{"compound": "tetragonal Ta2CN", "space_group": "P4/mmm", "method": "DFT-r2SCAN", "density of states within about 0.4 eV of the Fermi level [states/eV per atom]": 0.355}
{"compound": "trigonal NbSi3C4", "space_group": "P3m1", "system": "neutral vacant C site (site 2 of 4), cell size N_atoms = 32", "method": "DFT-PBE", "density of states within about 0.4 eV of the Fermi level [states/eV per atom]": 0.318}